DFT results

r2SCAN+rVV10 predicts that a free-standing (001) film of 6 cation layers cut from anatase (I41/amd) TiO2 (2×2 cell, with 1 × (3 O replaced by 2 N) on each face per 57 Å² cell) (remark: not checked against measurements; the k-mesh can miss a band edge) has an electron affinity measured from the bulk EC to the mean of the two surface vacuum levels of 4.73 eV.

one-shot HSE06 on r2SCAN+rVV10 orbitals and geometries predicts that a free-standing (101) film of 5 cation layers cut from tetragonal (P42/nmc) HfO2 (indexed on a 3.6 × 3.6 × 5.2 Å cell, with 1 × (O added as a peroxide) on each face per 45 Å² cell) (remark: not checked against measurements; the k-mesh can miss a band edge) has an electron affinity measured from the bulk EC to the mean of the two surface vacuum levels of 2.64 eV.

HSE06 on r2SCAN+rVV10 geometries gives a vacuum-separated Hf0.5Zr0.5O2 (011) slab containing 6 cation planes and constructed from the non-centrosymmetric orthorhombic structure (space group Pca2_1) (polar axis c, Hf and Zr in alternate planes, with 1 × (OH⁻ added on the positive face and H⁺ added on the negative face) per 37 Å² cell) (remark: not checked against measurements; sensitive to the arrangement of H; the k-mesh can miss a band edge) an electron affinity χ of the positively poled surface, referenced to the bulk conduction band minimum of 2.40 eV and an electron affinity χ of the negatively poled surface, referenced to the bulk conduction band minimum of 1.15 eV.

HSE06 on r2SCAN+rVV10 geometries gives an m-ZrO2 (111) slab in vacuum (P21/c, 3 cation layers) (with 4 H2O taken up on each face per 49 Å² cell) (remark: not checked against measurements; sensitive to the arrangement of H; the k-mesh can miss a band edge) an electron affinity measured from the bulk EC to the mean of the two surface vacuum levels of 1.87 eV.

one-shot HSE06 on r2SCAN+rVV10 orbitals and geometries predicts that a free-standing (01-11) film of 6 cation layers cut from hexagonal (P-3m1) La2O3 (indexed on a 3.9 × 3.9 × 6.1 Å cell, in-plane lattice relaxed, with areas as cut, bare) (remark: not checked against measurements; the k-mesh can miss a band edge) has an electron affinity measured from the bulk EC to the mean of the two surface vacuum levels of 0.55 eV.

r2SCAN+rVV10 predicts that a free-standing (0001)-cut membrane of corundum-structured Ga2O3 (R-3c) comprising 6 cationic layers (indexed on a 5.0 × 5.0 × 13.4 Å cell, bare) (remark: not checked against measurements; the k-mesh can miss a band edge) has an electron affinity measured from the bulk EC to the mean of the two surface vacuum levels of 3.73 eV.